First-principles data

Formula, Space group, Case, Theory, Result
SnVS₂Se₂, "P3m1, trigonal", +1.6% biaxial (0001) strain at constant perpendicular cell length, DFT-LDA, net moment 0.17 μB/atom
W₃NbSe₈, "Pmm2, orthorhombic", +1.2% [100] uniaxial strain, rev-vdW-DF2, density of states within about 0.4 eV of the Fermi level 0.260 states/eV per atom
ordered InP₀.₅As₀.₂₅Sb₀.₂₅, "Cm, monoclinic", -, GFN1-xTB (tight binding), volume 28.6 Å³/atom
Fe2CoPt, P2/m, on the lattice of Fe2CoNi, DFT (PBE), net moment 1.84 μB/atom
ordered Sn₀.₂₅Ge₀.₇₅, "P-4m2, tetragonal", -, DFT-LDA, elastic constant C33 105.8 GPa; elastic constant C44 52.91 GPa; Poisson's ratio (Hill average) 0.220; Vickers hardness (empirical estimate) 6.506 GPa; longitudinal speed of sound in a polycrystal 4.588 km/s; transverse speed of sound in a polycrystal 2.749 km/s
potassium tetrafluoroargentate(II), "C2/m, monoclinic", -, PET-MAD-S 1.6 (machine-learned potential), energy of formation -2.25 eV/atom
ordered SrZr₀.₅Ti₀.₅O₃, "P4/mmm, tetragonal", -, DFT (PBEsol), bulk modulus 174 GPa
Sc₂O₂Te, "I4/mmm, tetragonal", +1% [001] uniaxial strain, PET-OMAD-S (machine-learned potential), volume 15.7 Å³/atom